Simulation summary

Al2Cu (space group Cmcm, No. 63), neutral Al monovacancy (VAl) (next to 8 Al and 4 Cu), 36-atom host supercell, Al-rich regime | MACE-MPA-0 (machine-learned potential) | formation energy: 0.08 eV
In6As5Sb (space group Pm, No. 6), neutral In monovacancy (VIn) (site 3 of 6), 24-atom supercell, referenced to the pure elements | PET-OMAD-S (machine-learned potential) | formation energy: 3.16 eV
TiSiN2O (space group Cc), neutral Li interstitial, 30-atom cell, from the pure elements | PBE | formation energy: -0.77 eV
B2 MgAu, neutral antisite Mg on the Au sublattice (MgAu), 32-atom host supercell, Mg-rich regime | PBE | formation energy: -0.29 eV
Hf8N5 (space group P-4m2, No. 115), neutral N monovacancy (VN) (site 4 of 4), 26-atom host supercell, N-rich regime | r²SCAN | formation energy: 3.46 eV
Mg10InAs (space group Amm2, No. 38), neutral antisite As on the Mg sublattice (AsMg) (site 1 of 7), 36-atom supercell, referenced to the pure elements | PBEsol | formation energy: -0.64 eV
ordered Li2CdSi0.5Ge0.5O4 (space group Pm, No. 6), neutral O monovacancy (VO) (site 4 of 6), 32-atom supercell, referenced to the pure elements | r2SCAN+D3(BJ)-ATM (remark: doubtful: it includes the strain energy of another functional's geometry) | formation energy: 4.03 eV
B2 CoAl (space group Pm-3m), neutral Co vacancy, 32-atom cell, Al-rich | LDA (remark: doubtful: it includes the strain energy of another functional's geometry) | formation energy: 0.17 eV
LuYCo4 (space group F-43m, No. 216), neutral Y monovacancy (VY), 24-atom supercell, referenced to the pure elements | MACE-MPA-0 (machine-learned potential) | formation energy: 1.04 eV
Ti2NbCN2 (space group P3m1, No. 156), neutral Ti monovacancy (VTi) (next to 6 N), 24-atom supercell, referenced to the pure elements | MACE-MPA-0 (machine-learned potential) | formation energy: 3.58 eV
ZrMo2 Laves phase, neutral Zr monovacancy (VZr), 24-atom host supercell, Mo-rich regime | PET-MAD-S 1.6 (machine-learned potential) | formation energy: 3.88 eV
ordered Ge0.375Si0.625 (space group Cm, No. 8), neutral Si monovacancy (VSi) (site 5 of 5), 32-atom host supercell, Ge-rich regime | PBEsol (remark: doubtful: it includes the strain energy of another functional's geometry) | formation energy: 2.49 eV
Ga2NP (space group R3m), neutral P vacancy, 28-atom cell, from the pure elements | PET-MAD-S 1.6 (machine-learned potential) | formation energy: 1.07 eV
ordered Mg0.5Zn0.5O (space group Pmc2_1, No. 26), neutral O monovacancy (VO) (site 1 of 2), 32-atom supercell, referenced to the pure elements | PBE+D3 (remark: doubtful: it includes the strain energy of another functional's geometry) | formation energy: 5.16 eV
Sn3GeO8 (space group Cmmm), neutral O vacancy (site 1 of 3), 48-atom cell, from the pure elements | PBEsol | formation energy: 3.99 eV
MgZn2S2Se (space group P3m1, No. 156), neutral S monovacancy (VS) (next to 4 Zn), 24-atom supercell, referenced to the pure elements | SevenNet-0 (machine-learned potential) | formation energy: 3.67 eV
GeAsSe, neutral Ge monovacancy (VGe) (site 2 of 2) in a sheet, 24-atom supercell, referenced to the pure elements | PBE+D3(BJ) | formation energy: 2.29 eV
NaCuAs (space group P6_3/mmc, No. 194), neutral As monovacancy (VAs), 24-atom supercell, referenced to the pure elements | r²SCAN (remark: doubtful: it includes the strain energy of another functional's geometry) | formation energy: 1.73 eV
ordered Sn0.8Ge0.2Se0.2Te0.8 (space group Cm, No. 8), neutral antisite Se on the Sn sublattice (SeSn) (site 3 of 4), 30-atom supercell, referenced to the pure elements | LDA (remark: doubtful: it includes the strain energy of another functional's geometry) | formation energy: 1.25 eV
AlGaNP (space group R3m), neutral Al-on-P antisite, 28-atom cell, from the pure elements | PBEsol | formation energy: 1.62 eV
zincblende gallium phosphide (space group F-43m, No. 216), neutral antisite P on the Ga sublattice (PGa), 32-atom host supercell, Ga-rich regime | PET-OMat-S+D3(BJ) (machine-learned potential) | formation energy: 3.39 eV
ordered Cd0.5Zn0.5SiO3 (space group R3, No. 146), neutral Si monovacancy (VSi) (site 2 of 2), 40-atom supercell, referenced to the pure elements | r²SCAN (remark: doubtful: it includes the strain energy of another functional's geometry) | formation energy: 14.04 eV
ordered Sn0.2Si0.8C (space group P3m1, No. 156), neutral Si monovacancy (VSi) (site 2 of 4), 30-atom supercell, referenced to the pure elements | PBE | formation energy: 7.03 eV
V3CN2 (space group P-3m1, No. 164), neutral vanadium monovacancy (v_V) (next to 6 N), 24-atom supercell, referenced to the pure elements | PET-OMat-S (machine-learned potential) | formation energy: 1.52 eV
SnBiSbTe4 (space group R3m, No. 160), neutral antisite Bi on the Sn sublattice (BiSn), 28-atom supercell, referenced to the pure elements | r2SCAN+rVV10 (remark: doubtful: it includes the strain energy of another functional's geometry) | formation energy: 0.67 eV
ordered ZrSnS1.5Se2.5 (space group P1, No. 1), neutral antisite S on the Se sublattice (SSe) (site 1 of 5), 24-atom supercell, referenced to the pure elements | LDA (remark: doubtful: it includes the strain energy of another functional's geometry) | formation energy: -0.31 eV
cuprite (cuprous oxide), neutral Li at an interstitial site (Li_i), 24-atom host supercell, O-rich regime | LDA (remark: doubtful: it includes the strain energy of another functional's geometry) | formation energy: -0.14 eV
TiPt3SSe7 (space group Pm, No. 6), neutral Se monovacancy (VSe) (site 5 of 7), 24-atom supercell, referenced to the pure elements | rev-vdW-DF2 (remark: doubtful: it includes the strain energy of another functional's geometry) | formation energy: 1.77 eV
rocksalt hafnium nitride, neutral native N interstitial (N_i), 32-atom host supercell, Hf-rich regime | PBE (remark: doubtful: it includes the strain energy of another functional's geometry) | formation energy: 6.88 eV
Zr6AlSn (space group Pm-3, No. 200), neutral antisite Zr on the Sn sublattice (ZrSn), 32-atom supercell, referenced to the pure elements | PET-MAD-S 1.6 (machine-learned potential) | formation energy: 2.06 eV
BaFe2Se3 (space group Cmcm), neutral Se vacancy (4-fold site), 24-atom cell, from the pure elements | PBEsol (remark: doubtful: it includes the strain energy of another functional's geometry) | formation energy: 2.64 eV
wurtzite magnesium oxide, neutral O monovacancy (VO), 36-atom host supercell, Mg-rich regime | PBEsol | formation energy: 0.82 eV